Simulation summary

## V6RhSi in Pm-3, Sn substituting for Si, 1 in 4
r²SCAN+SOC results
electronic density of states near the Fermi level (within about 0.4 eV): 1.044 states/eV per atom